Calculated properties

Compound, Symmetry, Theory, Computed band gap Eg [eV], experiment
ordered Mg0.5Zn0.5O, R-3m, PBE0@PBE, 5.19, "Mg0.5Zn0.5O (alloy): band gap 4.5 eV (film, metastable solid solution)"
ZnCaSi2O6 clinopyroxene, -, GGA-PBEsol, 4.15, -